Calculated properties

Q: What does vdW-DF2 give for Al(CH3)3 on a clean Ti(0001) slab (associative (non-dissociative) adsorption at 0.84 nm⁻²) (remark: the same calculation in r2SCAN+rVV10 missed its lab check; counts from the monomer, though the vapour can be largely dimers; at best metastable, as a reacted form is lower in r2SCAN+rVV10)?
A: The adsorption energy (negative if bound) is -1.00 eV.